{"compound": "B2GeO6Pb (0001)", "space_group": "R-3, No. 148", "method": "DFT (r2SCAN)", "specific surface energy [J m-2]": 0.47}
{"compound": "Ba3O9SrTa2 (0001)", "space_group": "P63/mmc, No. 194", "method": "DFT (r2SCAN)", "specific surface energy [J m-2]": 0.91}
{"compound": "IrNZr3 (130)", "space_group": "Cmcm, No. 63", "method": "DFT (r2SCAN)", "specific surface energy [J m-2]": 1.80}
{"compound": "BeIr (110)", "space_group": "Pm-3m, No. 221", "method": "RPBE", "RPBE molecular adsorption energy of N2 [eV]": -0.40}